Simulation summary

Crystal  Case  Method  Remark  Initial-state Sn 3d core-level shift ΔEB with respect to the perfect crystal for the atom at 2.5 Å from the defect centre [eV]  Initial-state Sn 3d core-level binding-energy shift relative to the perfect crystal, averaged over 2 atoms 2.6 Å from the defect center [eV]  Initial-state Sn 3d core-level binding-energy shift relative to the perfect crystal, averaged over 2 atoms 4.0 Å from the defect center [eV]  Initial-state Sn 3d core-level shift ΔEB with respect to the perfect crystal for the atom at 4.3 Å from the defect centre [eV]  Initial-state Sn 3d core-level shift ΔEB with respect to the perfect crystal for the atom at 4.5 Å from the defect centre [eV]  Initial-state Sn 3d core-level shift ΔEB with respect to the perfect crystal for the atom at 4.7 Å from the defect centre [eV]
tetragonal tin(II) oxide  substitutional potassium impurity at the tin site complexed with a hydrogen interstitial defect (K_Sn–H_i), defect charge of 0  r2SCAN  such values missed their lab check, which had only other elements  0.15  0.02  -0.18  0.05  0.06  0.01